First-principles data

Crystal; Space group; Theory; Result
Cs2Pu3O6; C2/m; r2SCAN+U; "calculated least direct gap 0.40 eV; calculated band gap with spin-orbit coupling 0.34 eV"
monoclinic YAg3Sc2Se6; No. 12; hybrid DFT (HSE06); "calculated least direct gap 2.32 eV; calculated band gap with spin-orbit coupling 1.98 eV"
tetragonal TlAlPo2; No. 140; hybrid DFT (HSE06); "calculated least direct gap 0.58 eV; calculated band gap with spin-orbit coupling 0.15 eV; calculated least direct gap with spin-orbit coupling 0.33 eV"
monoclinic Co2P3O10; No. 11; r2SCAN+U; calculated least direct gap 0.34 eV